First-principles data

| Crystal | Space group | Case | Theory | Remark | Result |
|---|---|---|---|---|---|
| ditantalum silicide (Ta2Si) | No. 140 | substitutional cadmium on the tantalum site, 1 out of 16 | DFT (r2SCAN) | - | average DOS within approximately ±0.4 eV of the Fermi level 0.518 states/eV per atom |
| Fe6Ge2P | P-62m | neutral Ge vacancy, 27-atom cell | HISS | - | average DOS within approximately ±0.4 eV of the Fermi level 0.291 states/eV per atom; spin polarization near E_F -7.08 %; net magnetic moment of the simulation cell (spin only) 46.92 μB; largest atomic spin magnetic moment 2.994 μB |
| InZn2AgSc4 | No. 166 | substitutional mercury on the zinc site, 1 out of 8 | DFT (LDA) | - | average DOS within approximately ±0.4 eV of the Fermi level 0.922 states/eV per atom |
| Pd3Te2 | No. 63 | - | DFT (PBEsol) | - | average DOS within approximately ±0.4 eV of the Fermi level 0.531 states/eV per atom |
| WNbS2Se2 | No. 8 | neutral sulfur on the selenium site (site 1 of 4), 24-atom host supercell | rVV10 | - | average DOS within approximately ±0.4 eV of the Fermi level 0.478 states/eV per atom |
| Ni3Sr2 | No. 64 | - | mBEEF | - | average DOS within approximately ±0.4 eV of the Fermi level 0.739 states/eV per atom |
| V2NbTa3C3 | No. 8 | neutral interstitial vanadium, 27-atom host supercell | HISS | - | average DOS within approximately ±0.4 eV of the Fermi level 0.286 states/eV per atom |
| D022 VAl3 | I4/mmm | Sn substituting for Al (site 2 of 2), 1 in 27 | r2SCAN+SOC | doubtful: the average over energy may be far from the value at the Fermi level itself, and can even change the other way | average DOS within approximately ±0.4 eV of the Fermi level 0.220 states/eV per atom |